Simulation summary

| formula | space group | case | functional | substitutional energy [eV] |
|---|---|---|---|---|
| NaBa3TaO6 | #167 | germanium-for-tantalum substitution (Ge_Ta), 1-in-4 replacement | PET-OMat-S (machine-learned potential) | 5.95 |
| In4Ga4P3As5 | P3m1 | S substituting for P (next to 3 Ga and 1 In), 1 in 9 | r2SCAN meta-GGA | 0.23 |
| tetragonal Nb4N3 | - | cobalt-for-niobium substitution (Co_Nb) (5-fold site), 1-in-20 replacement | HSE06 hybrid DFT | 1.74 |
| FeZrBr6 | #12 | indium-for-iron substitution (In_Fe), 1-in-4 replacement | rVV10 | -0.48 |